DFT results

An O atom (neighbours Zn at 1.98 Å (which has 4 O), In at 2.18 Å (5 O), In at 2.23 Å (6 O), Zn at 2.24 Å (3 O); 3.2 Å from the defect) at an O vacancy (charge 0; the missing O was bonded to 3 Zn; nearest metals Zn at 1.5 Å, Zn at 1.7 Å, Zn at 1.7 Å, Zn at 2.9 Å and Zn at 3.2 Å) in amorphous In-Zn-O with In:Zn = 1:2 was studied in HSE06 ΔSCF on r2SCAN geometries (remark: not checked against measurements; a learned potential made the glass), where its O 1s core-level binding energy shift relative to the O average in the defect-free film equals -0.11 eV.